Calculated properties

| Formula | Symmetry | Case | Theory | Remark | Work-function shift Δφ with respect to the clean surface [eV] |
|---|---|---|---|---|---|
| Co | Fm-3m | solute Cu on the (111) surface, unreconstructed, with the B step (close-packed, with a triangular microfacet), on the vicinal (332) surface with terraces 11.3 Å wide, one Cu per 7.3 Å of step, with Cu in place of a step-edge Co atom | GGA-PBEsol | converged only to about 0.04 eV | 0.01 |
| Al | Fm-3m | Si solute atom at the (111) surface, unreconstructed, with the B step (close-packed, with a triangular microfacet), on the vicinal (332) surface with terraces 13.1 Å wide, one Si per 8.5 Å of step, with Si as an adatom on the terrace, in an hcp hollow | GGA-PBEsol | converged only to about 0.04 eV | 0.18 |
| Rh | Fm-3m | solute Ag on the (111) surface, unreconstructed, with the B step (close-packed, with a triangular microfacet), on the vicinal (332) surface with terraces 12.3 Å wide, one Ag per 8.0 Å of step, with Ag in place of a top-layer Rh atom in the terrace's middle | GGA-PBEsol | converged only to about 0.04 eV | 0.00 |
| Cu | Fm-3m | Pt solute atom at the (111) surface, unreconstructed, with the B step (close-packed, with a triangular microfacet), on the vicinal (332) surface with terraces 11.7 Å wide, one Pt per 7.6 Å of step, with Pt in place of a step-edge Cu atom | GGA-PBEsol | converged only to about 0.04 eV | 0.15 |
| Mo | Im-3m | Ge solute atom at the (110) surface, unreconstructed, with the step along [1-11], on the vicinal (5 4 -1) surface with terraces 11.5 Å wide, one Ge per 8.1 Å of step, with Ge attached to the step as an adatom | GGA-PBEsol | converged only to about 0.04 eV | 0.09 |